Zr₂NiSi [P2₁/m]; PBEsol; Θ_D (elastic) 397.7 K
Na₂HgSnS₄ [I4̄]; r²SCAN; Θ_D (elastic) 164.7 K
CsAuS [Cmcm]; r²SCAN; Θ_D (elastic) 110.0 K
Ca₂GeSiN₄ [I4̄]; PBEsol; Θ_D (elastic) 583.0 K